[HSE06] CuPdCo8Ni (space group Cm) (remark: doubtful: it relaxed to a cell whose proportions differ from the given one's by over 8%): computed band gap = 0.00 eV
[HSE06] Mg4La4N4SO3 (space group Cm, No. 8): computed band gap = 1.87 eV
[r²SCAN] RuRh2Co (space group R-3m), (11-20) surface, 5.3 Å film: computed band gap = 0.00 eV
[HSE06] Si4C (space group I4_1/amd, No. 141), (110) face, 9.9 Å film: computed band gap = 0.00 eV [observed: Si0.8C0.2 (alloy, amorphous): band gap = 2.0 eV (film, plasma-deposited from SiH4 and C2H4)]
[r²SCAN] CaInO2Cl (space group C2/m), (100) surface, 16.2 Å film: computed band gap = 2.58 eV
[HSEsol] HfCoSi2 (space group Cmcm, No. 63): computed band gap = 0.00 eV
[LDA] MgCd3Zn2Te6 (space group Cm, No. 8): computed band gap = 0.84 eV
[HSE06] CoPt3Cu2 (space group Pmm2, No. 25), (110) face, 4.3 Å film: computed band gap = 0.00 eV
[r²SCAN] Zr2Ni4GaSb (space group P-3m1, No. 164): computed band gap = 0.00 eV
[HSE06] HfCrS2Te2 (space group P2/m), sheet, 1 layer: computed band gap = 0.00 eV
[HSEsol] PdAu6In2 (space group C2/m, No. 12), (010) face, 4.1 Å film: computed band gap = 0.00 eV
[LAK] PbSn4Se5 (space group C2/m), (100) surface, 18.3 Å film (remark: doubtful: the cells may differ in a second way, such as a distortion that only some of them made, so their differences needn't come from the stated change): computed band gap = 0.38 eV